r²SCAN predicts that an In substitutional on Zn (In_Zn) (site 2 of 3) in rhombohedral ordered Hg0.25Zn0.75Se0.5Te0.5 (R3m, #160) (1 in 12) has a calculated gap between filled and empty levels of 0.000 eV.